Simulation summary

- bare Ru(0001), reaction HfCp(NMe2)3 → C11H22HfN3* + H* (by C-H scission; HfCp(NMe2)3 = (cyclopentadienyl)tris(dimethylamido)hafnium), 1.01 nm² cell: r2SCAN+rVV10 (remark: crowded by its periodic images) QTAIM charge of the reacting Ru atom at the transition state 0.03 e, QTAIM charge of the reacting C atom at the transition state 0.21 e, QTAIM charge of the reacting H atom at the transition state -0.03 e